When N on S's site beside N on S's site in the same plane in free-standing monolayer 2H-WS2 is calculated with r2SCAN+rVV10 (remark: a lower bound, as the guest's own compounds aren't counted; not checked against measurements), the formation energy when neutral (W-rich, with N from N2 gas) is 0.56 eV and the formation energy when neutral (S-rich, with N from N2 gas) is 3.10 eV.
When H in place of O at the 180° domain wall on (100) in polar orthorhombic (Pca21) HfO2 (with the tetragonal pattern reversed and the polar layers in register, charge +1, defect at (0.25, 0.75, 0.25) of the non-polar parent's cell, 3-fold O site, one defect per 51 Å² of wall, wall moving with oxygen crossing the cation plane) is calculated with r2SCAN+rVV10 (remark: not checked against measurements), the barrier for the same area of wall without the defect is 0.097 eV.
We ran r2SCAN+rVV10 on In,Ta-codoped polar orthorhombic HfO2 (Pca2₁) with 6.25% In and 6.25% Ta on the cation sites (stress-free, one quasi-random Hf28In2Ta2O64 cell) (remark: not checked against measurements) and found that its Hill bulk modulus is 222 GPa and its Hill shear modulus is 117 GPa.
When the gas-phase dissociation GeHMeCl⁻ → GeHCl + CH3⁻ is calculated with ωB97M-V//ωB97X-D3(BJ) (remark: not checked against measurements), the dissociation energy at 0 K is 3.81 eV.